Computed values

| formula | symmetry | case | theory | remark | result | measured |
|---|---|---|---|---|---|---|
| Ta3Nb4 | I4/mmm | - | GGA-PBEsol | without LO-TO splitting | top zone-centre optical mode 208 1/cm | - |
| CoNi3Pt12 | P4/mmm | - | GGA-PBEsol | - | N(E) within ~0.4 eV of EF 1.412 states/eV per atom; DOS spin polarization near EF -29.45 %; largest on-site spin moment 1.956 Bohr magnetons | - |
| CuHgScTe3 | Cm | - | r2SCAN meta-GGA | - | Debye temperature from elastic constants 142.9 K | - |
| AgNi4PdSn8 | C2/m | - | HISS | - | N(E) within ~0.4 eV of EF 0.252 states/eV per atom | - |
| Hg3MgS4 | Amm2 | - | r2SCAN meta-GGA | - | directionally averaged hole effective mass (harmonic mean) 0.194 m0; G_VRH 15.78 GPa; Young's modulus E in the Hill approximation 43.44 GPa; isotropic Poisson ratio (VRH) 0.377; polycrystalline longitudinal sound velocity 3.584 km/s | - |
| H2Mn | I4/mmm | - | r2SCAN meta-GGA | not the ground state | average volume per atom 7.1 Å³/atom | - |
| Br6GaK | P1 | - | SCAN | doubtful | me* 2.11 m0 | - |
| InGa2Se3 | C2/m | on the lattice of InGa2Te3 | r2SCAN+D3(BJ) | - | average nearest-neighbor distance 2.540 Å; average distance from the Se site to its 3 nearest neighbors 2.606 Å | - |
| GdGeSiZn2 | P4/mmm | - | DFT-LDA | - | N(E) within ~0.4 eV of EF 0.765 states/eV per atom; DOS spin polarization near EF -58.17 %; largest on-site spin moment 6.847 Bohr magnetons | - |
| BaGaO6Ti2 | Cm | - | HSE06 hybrid DFT | - | largest on-site spin moment 0.869 Bohr magnetons | - |
| B6La | Pm-3m | - | PET-OMat-S (machine-learned potential) | - | polycrystalline longitudinal sound velocity 8.418 km/s; aggregate shear-wave velocity VS 5.080 km/s; Debye temperature from elastic constants 769.8 K | Debye temperature = 404 K (298 K, from elastic constants, derived from measured elastic constants) |
| O3SnZr | Amm2 | (010) in-plane biaxial strain of +0.5% | LMBJ | - | directionally averaged hole effective mass (harmonic mean) 0.694 m0 | - |